DFT results

AuAl2 (space group Fm-3m), interstitial Cl, having pushed one Au off its site; RPBE (remark: not checked against measurements); defect formation energy relative to the lowest-energy Cl site at the Au-rich limit where a native defect becomes spontaneous 1.01 eV; defect formation energy relative to the lowest-energy Cl site at the Al-rich limit where a native defect becomes spontaneous 1.23 eV; E_f − E_f,min for Cl sites at mid-range chemical potentials 0.63 eV